Calculated properties

Task: estimate the r2SCAN+rVV10 result for vacancy-compensated Ba-doped ZrO$_{2}$ in the antipolar Pbca structure, 3.12% Ba on cation sites, 1.56% V_O on O sites (coherent with the (111) plane of the polar phase at -3% biaxial strain, in its own most stable orientation, one SQS supercell (Zr$_{31}$BaO$_{63}$)).
Answer: volume per cation site 32.97 Å³ and mean in-plane stress (positive if tensile) -10.7 GPa

Q: What does ωB97X-D3(BJ) give for gaseous InMe(OtBu)⁺ (singlet, cation of: (tert-butoxo)(methyl)indium)?
A: The Hirshfeld charge on the In atom is 0.94 e, the Hirshfeld charge on the methyl ligand is 0.07 e and the Hirshfeld charge on the tert-butoxo ligand is -0.01 e.

Task: estimate the HSE06//r2SCAN+rVV10 result for the reaction OH(surface) + 1/2 Cl2(g) → Cl(surface) + 1/2 O2(g) + 1/2 H2(g) on structurally rearranged OH-functionalized amorphous SiO$_{2}$ surface following OH-to-Cl ligand exchange at 4.1 nm⁻² (simulation cell with a 1.45 nm² cross-section parallel to the surface) (remark: not checked against measurements; a rebuilt layer, which a real surface needn't reach; one patch of a glass that a learned potential made).
Answer: mean reaction energy (from zero up to this coverage) 1.87 eV

Q: What does transition-state theory on optB88-vdW//r2SCAN+rVV10 give for the reaction O-H* + MoCl5 → O-MoCl4* + HCl at a full inhibitor layer of butanethiol (bound by BuSH + OH* → C4H9S* + H2O; 3.1 per nm²) on amorphous Ta$_{2}$O$_{5}$ surface bearing 4.7 OH groups per nm² (supercell area 1.27 nm², p$_{gas}$ = 10 Pa) (remark: not checked against measurements; from a constrained structure, not a true saddle; one patch of a glass that a learned potential made; the reference layer relaxed to a lower form; the slab has a lower form; with estimated vibrations)?
A: The log10 of the rate constant of the reaction from the adsorbed state in s⁻¹ (400 °C) is 3.3.

Q: What does RPBE give for N-doped Σ11 (332)[1$\bar{1}$0] symmetric tilt grain boundary in bcc Mo (areal solute density 1/0.93 nm⁻²) (remark: only its sign in r2SCAN was checked against measurements)?
A: The Rice-Wang change in the work of separation per solute atom (negative if embrittling) (solute left where the cleavage finds it) is -0.06 eV.

Task: estimate the rev-vdW-DF2 result for cyclo[CH$_{2}$CH$_{2}$CH$_{2}$CH$_{2}$CH$_{2}$CH$_{2}$CHCH]_ads → cyclo[CH$_{2}$CH$_{2}$CH$_{2}$CHCH$_{2}$CH$_{2}$CHCH]_ads + H_ads at the rhodium (211) surface (remark: not checked against measurements).
Answer: reaction energy (each species adsorbed separately) 0.03 eV

Q: What does DD-r2SCAN + one-dimensional multiphonon theory with HSE06 coupling give for Pd on Si's site in diamond cubic Si (Fd-3m) (net spin 0 μB at charge +2 and 1 μB at charge +1) (remark: such values missed their lab check badly, and real capture can be far faster)?
A: The direct multiphonon capture cross-section at 300 K (hole capture at charge +1) is 2.1e-16 cm².

Task: estimate the transition-state theory on optB88-vdW//r2SCAN+rVV10 result for the reaction Ge-H* + BCl3 → Ge-Cl* + BHCl2 on H-terminated Ge(100)-(2×1), one H per surface dimer atom (supercell area 1.28 nm², p$_{gas}$ = 10 Pa) (remark: r2SCAN+rVV10 missed its lab check on sticking probabilities).
Answer: log10 of the net rate per site in s⁻¹, ignoring competing reactions (150 °C) -0.2, log10 of the net rate per site in s⁻¹, ignoring competing reactions (250 °C) -0.1, log10 of the net rate per site in s⁻¹, ignoring competing reactions (350 °C) 0.0 and log10 of the net rate per site in s⁻¹, ignoring competing reactions (450 °C) 0.1

Task: estimate the HSE06 result for wurtzite AlN with Li on 4.17% of the cation sites and P on 4.17% of the cation sites (stress-free, one quasi-random Al44Li2P2N48 cell, single domain) (remark: not checked against measurements).
Answer: piezoelectric constant e33 1.53 C/m², piezoelectric constant e31 -0.60 C/m², piezoelectric constant e15 -0.31 C/m² and piezoelectric constant e31,f of a clamped film -1.05 C/m²

Q: What does r2SCAN+rVV10 give for polar orthorhombic ZrO$_{2}$ (space group Pca2_1) with 12.5% of the cations replaced by Y and 12.5% by Ta (zero stress, single Zr$_{24}$Y$_{4}$Ta$_{4}$O$_{64}$ SQS, homogeneous polarization switching via Pbcm, O ions crossing the cation planes) (remark: this method missed its lab check; real films switch at far lower fields)?
A: The intrinsic coercive field from the path's steepest slope (forward) is 13.9 MV/cm and the intrinsic coercive field from the path's steepest slope (backward) is 14.6 MV/cm.

Task: estimate the PBE0-D3(BJ)//ωB97X-D3(BJ) result for the gas-phase dissociative ionization e⁻ + Hdmpd → (CH3)2CCHCCH2⁺ + CH3 + 2 e⁻ (parent molecule: 2,4-dimethyl-1,3-pentadiene).
Answer: thermochemical threshold energy at 0 K 10.15 eV

Q: What does r2SCAN+rVV10 give for a C atom (bonded to H, N and C; one of 2 alike) of gaseous pyrrole (isolated molecule)?
A: The bond length C-H is 1.08 Å, the bond length C-N is 1.37 Å and the bond length C-C is 1.37 Å.

Q: What does optB88-vdW//r2SCAN+rVV10 give for the reaction O-[C3H9Si]* + Ru(EtCp)2 → O-Ru(EtCp)* + [C3H9Si]EtCp (Ru(EtCp)2 = bis(ethylcyclopentadienyl)ruthenium) at a full inhibitor layer of (dimethylamino)trimethylsilane (bound by SiMe3(NMe2) + H* → SiC3H9* + C2H7N; 2.5 per nm²), less one molecule per cell, on amorphous HfO2 with 6.7 OH per nm² (1.19 nm² cell) (remark: not checked against measurements; one patch of a glass that a learned potential made)?
A: The reaction energy (from the separated reactants to the adsorbed products) is 2.42 eV and the reaction energy (from the separated reactants to the separated products) is 3.09 eV.

Task: estimate the HSE06 result for amorphous indium gallium zinc oxide (In:Ga:Zn = 1:4:1 in atomic ratio) with interstitial hydrogen (remark: a learned potential made the glass; probably too shallow; leaves out levels buried in the valence band).
Answer: standard deviation over sites of the filled Kohn-Sham level of H (charge -1) 0.25 eV

Q: What does LAK ΔSCF on r2SCAN geometries give for a Zn atom (neighbours O at 1.86, 1.86 and 2.01 Å; nearest metal In at 3.02 Å; 2.51 Å from the defect) at an O vacancy (charge +2; the missing O was bonded to 3 In and 1 Zn; nearest metals In at 2.4 Å, In at 2.4 Å, In at 2.5 Å, Zn at 2.5 Å and Zn at 3.2 Å) in amorphous oxide with a metal composition of In:Ga:Zn = 4:1:1 (remark: not checked against measurements; a learned potential made the glass; without the cell's charged background, about 0.2 eV higher per unit of positive charge)?
A: The core-level Zn 2p binding-energy shift (relative to its element's mean in the defect-free film) is 0.36 eV.

Task: estimate the HSE06 result for As-site Cl in GaAs (charge +1, spin 1/2, about C3v symmetry, nucleus: As with 4 Ga at 2.44 to 2.46 Å, 2.46 Å from the atom with the most spin, mean of 3 alike) (remark: this charge is never the stable one; the isotropic part lacks core polarization; in a test radical the isotropic part was over 25% off the all-electron value).
Answer: principal ⁷⁵As hyperfine value (smallest in size) 110 MHz, principal ⁷⁵As hyperfine value (middle in size) 115 MHz and principal ⁷⁵As hyperfine value (largest in size) 157 MHz

Q: What does RPBE ΔSCF on r2SCAN+rVV10 geometries give for an N atom (bonded to 2 C and Hf, and to Si of the surface; one of 3 alike) of intact adsorbed Hf(NEtMe)4 on clean Si-Co-Si trilayer-terminated CoSi$_{2}$(111) (at a coverage of 0.91/nm²) (remark: not checked against measurements)?
A: The core-level N 1s binding-energy shift (relative to N bonded to 2 C and Hf in gaseous Hf(NEtMe)4, after adding the adsorbate-free surface's work function) is 1.25 eV.

Task: estimate the r²SCAN result for a Ga atom (bonded to 5 O; 2.60 Å from the defect) at interstitial H (charge -1; as a hydroxyl; nearest metals Ga at 2.4 Å, Zn at 2.6 Å, Ga at 2.6 Å, Ga at 2.6 Å and In at 2.9 Å) in amorphous oxide with a metal composition of In:Ga:Zn = 2:1:1 (remark: such values missed their lab check; a learned potential made the glass; the structure isn't a minimum in HSE06; metals trap two of the electrons, and in HSE06 such forms are almost never as stable as charge +1; includes a lasting rearrangement of the glass).
Answer: quadrupole coupling C_Q of ⁷¹Ga -5.2 MHz and field-gradient asymmetry η 0.74

Q: What does RPBE//rev-vdW-DF2 give for bond scission in CCCC* to give CCC* and C* on the RhSi(011) slab terminated by Si atoms (structure type MnP, bulk cell with b < a < c) (remark: not checked against measurements)?
A: The reaction energy (each species adsorbed separately) is 1.38 eV.

Q: What does scalar-relativistic MP2 give for an isolated system of one neutral manganese atom and one neutral tantalum atom (lowest-lying state found, measured from the free-atom dissociation limit) (remark: not checked against measurements; lacks spin-orbit coupling, which matters here; less sure, as one determinant describes the pair poorly)?
A: The interaction energy (1.1 Å apart) is 62.14 eV, the interaction energy (1.8 Å apart) is -1.766 eV and the interaction energy (2 Å apart) is 0.744 eV.

Q: What does rev-vdW-DF2 give for η2-CuAl?
A: The highest phonon frequency, without LO-TO splitting is 381 cm-1, the zero-point energy is 0.037 eV/atom and the vibrational entropy at 298 K per mole of formula units is 58.4 J/(mol K).

Q: What does ωB97X-D3(BJ) give for gaseous Mo(C4H6)(CO)3 (name: (butadiene)tricarbonylmolybdenum)?
A: The shortest Mo-C distance (center to ligand) is 1.924 Å, the longest Mo-C distance (center to ligand) is 2.275 Å, the smallest C-Mo-C angle is 87 degrees, the largest C-Mo-C angle is 91 degrees, the smallest C-Mo-C4H6 angle is 104 degrees and the largest C-Mo-C4H6 angle is 134 degrees.

Task: estimate the r2SCAN+rVV10 result for an antiparallel WS$_{2}$-on-MoS$_{2}$ heterobilayer with AbA BaB stacking (atomic planes listed from the bottom, A/B/C for anions, layers strained to share one in-plane unit cell) (remark: not checked against measurements).
Answer: interlayer spacing between the facing atomic planes 3.130 Å, electrostatic potential step (vacuum above minus below) 30.9 mV, interlayer shear mode of rigid layers 19.3 cm-1, interlayer breathing mode of rigid layers 34.2 cm-1 and electron transfer from the lower layer to the upper -0.92 ×10¹² cm⁻²

Q: What does transition-state theory on rev-vdW-DF2//r2SCAN+rVV10 give for HfI4 adsorbed on a full inhibitor layer of ethanol (bound by EtOH → C2H5O* + ½ H2; 5.7 per nm²) on clean (0001) surface of ruthenium (supercell area 1.57 nm², p$_{gas}$ = 10 Pa) (remark: not checked against measurements; it binds more strongly between the inhibitors; rates may be too high at low temperature; with estimated vibrations)?
A: The log10 of the equilibrium fractional coverage by the intact molecule, ignoring reactions (250 °C) is -10.2.

Task: estimate the r2SCAN+rVV10 on rescaled rev-vdW-DF2 geometries result for one Sn atom filling a single Si vacancy 3.0 Å beneath the Co/Si-terminated (100) facet of CoSi (remark: the same calculation in rev-vdW-DF2 missed its lab check on pure metals; the slab may have a lower magnetic state; the clean slab may be magnetic).
Answer: substitution energy (Sn taken from solid α-Sn, Si returned to solid Si) 2.56 eV

Q: What does one-shot HSE06 on r2SCAN+rVV10 orbitals and geometries give for a slab model of the tetragonal Hf$_{0.5}$Zr$_{0.5}$O$_{2}$ (110) surface (P42/nmc, free-standing, 6 cation layers) (indices based on a 3.6 × 3.6 × 5.2 Å unit cell, layered Hf/Zr ordering, bare surfaces) (remark: not checked against measurements; it may have no barrier to the lower form; only metastable; the k-mesh can miss a band edge)?
A: The ionisation energy (mean of both faces) is 8.21 eV, the electron affinity (mean of both faces) is 3.19 eV and the theoretical band gap (counting any surface states) is 5.0 eV.

Task: estimate the r2SCAN+rVV10//rev-vdW-DF2 result for the elementary step HCO* → CH* + O* at the Ni/Si-terminated (111) surface of NiSi (remark: not checked against measurements).
Answer: reaction energy (each species adsorbed separately) -1.09 eV

Q: What does rev-vdW-DF2//r2SCAN+rVV10 give for AlCl3 adsorbed on bare monoclinic WO3(001) (coverage 0.92 per nm², intact) (remark: not checked against measurements; counts from the monomer, though the vapour can be largely dimers)?
A: The adsorption energy (negative if bound) is -1.76 eV.

Task: estimate the B2GP-PLYP-D3(BJ)//ωB97X-D3(BJ) result for gaseous Co(SiH3) (name: (silyl)cobalt) (remark: not checked against measurements; the double hybrid and the other functionals disagree; a ground state's spin is unsure; an electronic state is unsure).
Answer: adiabatic electron affinity 0.07 eV and anion vertical detachment energy 0.28 eV

Task: estimate the r2SCAN-D4/SMD//B3LYP-D4 result for the breaking of the Si-Si bond by HF in aqueous solution (SiGe modeled as the cluster SiH(GeH$_{3}$)$_{2}$-SiH$_{3}$) (3 additional explicit water molecules, 1 M etchant, direct pathway without adduct formation) (remark: this method missed its lab check).
Answer: Gibbs energy of the reactant complex relative to the separated reactants (25 °C) 29.6 kJ/mol, Gibbs energy of the transition state relative to the separated reactants (Si-F forms, Si-Si breaks and 3 H transfers, 25 °C) 122.1 kJ/mol and Gibbs energy of the product complex relative to the separated reactants (25 °C) -22.2 kJ/mol

Task: estimate the harmonic transition-state theory on RPBE//rev-vdW-DF2 result for the reaction AlH$_{2}$I(a) → AlH$_{2}$(a) + I(a) on Al-terminated γ-TiAl(110).
Answer: log10 of the backward rate constant in s⁻¹ (300 °C, per site at unit coverages) 11.7 and log10 of the reaction probability per collision from the gas (300 °C) 0.0

Task: estimate the r2SCAN-D4//ωB97X-D3(BJ) result for the gas-phase dissociative electron attachment e⁻ + InMe(OiPr) → InMe + OiPr⁻ (remark: not checked against measurements).
Answer: thermochemical threshold energy at 0 K 0.33 eV